DFT results

- SnGeTe2 (R-3m): DFT-PBEsol volume per atom 28.4 Å³ per atom
- HgGaSn2O6 (R3), biaxially strained by +1% in the (0001) plane: CHGNet 0.3.0 (machine-learned potential) strain-induced change in total energy 1.668 meV per atom, half-trace of the in-plane stress tensor (compression negative) 2.127 GPa
- GaAl2P3 (I-4m2), biaxially strained by -1% in the (100) plane: MACE-MPA-0 (machine-learned potential) strain-induced change in total energy 2.280 meV per atom, half-trace of the in-plane stress tensor (compression negative) -1.764 GPa
- cubic BaHfS3: MACE-MPA-0 (machine-learned potential) incompressibility 69 GPa
- HfZr2SiO8 (Pmmm): mBJ computed Eg (direct) 2.870 eV
- zinc-blende AlP, biaxially strained by +1.5% in the (001) plane: RPBE (remark: without LO-TO splitting) highest-frequency Γ mode without LO–TO splitting 413 cm-1 [expt.: unstrained AlP (zincblende, F-43m): zone-centre TO phonon 54.5 meV]
- cassiterite (SnO2), -0.8% [001] uniaxial strain: MACE-MPA-0 (machine-learned potential) (remark: without LO-TO splitting) highest-frequency Γ mode without LO–TO splitting 708 cm-1 [expt.: unstrained SnO2 (rutile, P42/mnm): highest zone-centre phonon 782 cm⁻¹ (single crystal, B2g, Raman active)]
- Ir2PtNiSi4 (Pm): DFT-PBE (remark: doubtful: it includes the strain energy of another functional's geometry) formation energy -0.64 eV per atom